Simulation summary

| formula | system | functional | remark | energy of the separated products relative to the separated reactants [eV] |
|---|---|---|---|---|
| a-HfO2 with an OH site density of 6.7 sites/nm² | reaction O-H* + HfCl4 → O-HfCl3* + HCl at a full inhibitor layer of 1,2,4-triazole (bound by triazole + OH* → C2H2N3* + H2O; 4.2 per nm²), less one molecule per cell,, simulation cell cross-section 1.19 nm² | rev-vdW-DF2//r2SCAN+rVV10 | not checked against measurements; one patch of a glass that a learned potential made; other bonds change too | -0.41 |